DFT results

Dy2O3 (dysprosia) (Ia-3), N interstitial by r2SCAN with HSE06 band edges (remark: a lower state may be missing; such peaks were too low in GaN) → Eem (radiative h⁺ capture, initial charge -1) 1.72 eV
surface reaction Ni(acac)2(ads) + H(ads) → Ni(acac)(ads) + Hacac(ads) on Ni(111), Hacac: acetylacetone (enol), acac: acetylacetonate by harmonic transition-state theory on r2SCAN+rVV10//rev-vdW-DF2 (remark: the same calculation in rev-vdW-DF2 missed its lab check on barriers; its magnetic state may differ from rev-vdW-DF2's; close to its periodic image, so may depend on the cell's size; the saddle is only one stage's, and another may be higher; DFT didn't follow the whole path) → log10(kf/s⁻¹) at 200 °C, per site at unit coverages -0.3, log10(kf/s⁻¹) at 300 °C, per site at unit coverages 2.3, log10(kf/s⁻¹) at 400 °C, per site at unit coverages 4.2